DFT results

Within PBE, the (11-20) trigonal PbSnSSe surface in P3m1 (8.2 Å film) is found to have an E_vac − E_CBM of 3.8 eV.
A neutral Ga-on-In antisite (GaIn) in trigonal ordered In0.5Ga0.5S in P-3m1 (under +0.75% of biaxial strain in the (0001) plane, 32-atom cell) was studied in HSE06@PBE, where its theoretical largest energy gap near the Fermi level equals 1.677 eV and its theoretical energy gap between occupied and unoccupied states equals 1.677 eV.
Within PBEsol, the (100) tetragonal BaClBr surface in P4/nmm (12.3 Å film) is found to have an E_vac − E_VBM of 7.5 eV.
Within PBEsol, the (100) surface of Cu3Al2 in C2/m (10.6 Å film) is found to have a surface energy of 1.7 J m⁻².
orthorhombic ordered Ge0.5Sn0.5O2 in Cmmm was studied in PBEsol, where its E_form equals -1.7 eV/atom.
Within PBE+D3(BJ), monoclinic ordered BiSbSe0.5Te2.5 in Pm (remark: doubtful: the gap is so narrow that the bands may be inverted) is found to have an electron effective mass of 0.12 m_e.
orthorhombic ordered Hf0.5Ti0.5Si0.5Ge0.5 in Pmmm was studied in PBE, where its average volume per atom equals 17 A^3/atom.
Within r2SCAN, an O-for-F substitution (OF) in fluorite-type strontium fluoride (1 in 16) is found to have a total spin moment per cell of 1 Bohr magnetons.
The (010) surface of Nb2O5 in Pmmn (6.5 Å film) was studied in PBE, where its E_vac − E_VBM equals 5.8 eV. Experimentally, Nb2O5 (phase not stated) has an ionisation energy of 7.79 eV.
The (11-20) surface of wurtzite GaP in P63mc (5.8 Å film) was studied in PBE+D3, where its E_vac − E_VBM equals 5.7 eV. Experiment gives GaP (F-43m) an ionisation energy of 6 eV (approximate).
A neutral O vacancy (VO) (site 3 of 3) in orthorhombic zirconium tin oxide ZrSn3O8 in Immm (24-atom cell) was studied in HSE06@PBE, where its theoretical largest energy gap near the Fermi level equals 1.930 eV and its theoretical energy gap between occupied and unoccupied states equals 1.930 eV.
Within PBEsol, rhombohedral ordered ScIn0.5Ga0.5O3 in R3 is found to have a theoretical energy band gap of 3.7 eV.
The (001) surface of MoGe in P213 (9.9 Å film) was studied in PBE, where its theoretical energy band gap equals 0.0 eV.
Within LDA, monoclinic ordered TaWSe3.5Te0.5 in Cm (remark: doubtful) is found to have a density of states within about 0.4 eV of the Fermi energy of 0.458 states/eV per atom.
cubic ordered YPtSn0.75Ge0.25 in P-43m was studied in MACE-MPA-0 (machine-learned potential), where its G_VRH equals 18.90 GPa, its Young's modulus E in the Hill approximation equals 51.47 GPa, its highest zone-center phonon frequency of the computed cell equals 159.6 1/cm, its Poisson's ratio from the Hill-averaged bulk and shear moduli equals 0.362, its longitudinal sound velocity vl (polycrystalline) equals 3.139 km/s and its transverse elastic wave velocity in the polycrystal equals 1.462 km/s.
Within RPBE+D3, the (11-20) trigonal barium disilicide surface in P-3m1 (4.0 Å film) is found to have a WF of 3.2 eV.
Within PBEsol, a neutral As vacancy (VAs) in trigonal InGaNAs in P3m1 (36-atom cell, from the pure elements) is found to have a formation enthalpy of 1.8 eV.
The (100) surface of FePtPd2Ni2 in C2 (4.3 Å film) was studied in r2SCAN (remark: doubtful: it includes the strain energy of another functional's geometry), where its surface energy equals 1.6 J m⁻².
rhombohedral ordered In0.6Al0.4P0.2As0.8 in R3m was studied in PBE, where its lattice parameter a equals 4.207 Å, its unit cell dimension c equals 51.78 Å, its crystal density equals 4.576 g/cm³, its mean nearest-neighbor separation equals 2.552 Å and its minimum nearest-neighbour distance equals 2.472 Å.
A (110) film of InSb (about 9 Å thick) was studied in LDA, where its lattice parameter a equals 4.568 Å, its b equals 6.461 Å, its mean nearest-neighbor separation equals 2.788 Å and its vertical distance between the top and bottom atoms equals 7.480 Å.
Within r2SCAN, the (100) orthorhombic ordered Si1.5Ge0.5C surface in Imm2 (6.4 Å film) is found to have an E_vac − E_VBM of 5.3 eV.
hexagonal intermetallic Ti5Nb in P6/mmm was studied in r2SCAN, where its density of states within about 0.4 eV of the Fermi energy equals 1.148 states/eV per atom.
SnGe2Si3N8 in Pm was studied in PET-OMAD-S (machine-learned potential), where its G_VRH equals 75.20 GPa, its Young's modulus E in the Hill approximation equals 193.4 GPa, its highest zone-center phonon frequency of the computed cell equals 977.6 1/cm, its energy relative to the composition-weighted average of Sn3Si3N8 and Ge3Si3N8 in their Pm forms equals 35.14 meV per atom, its Poisson's ratio from the Hill-averaged bulk and shear moduli equals 0.286 and its Vickers hardness HV from an empirical formula equals 11.36 GPa.
the (101) tetragonal intermetallic Zr2Ni surface in I4/mcm (8.0 Å film) was studied in PBEsol, where its mean nearest-neighbor separation equals 2.589 Å, its height difference between the highest and lowest nuclei in the film equals 6.569 Å and its minimum nearest-neighbour distance equals 2.527 Å.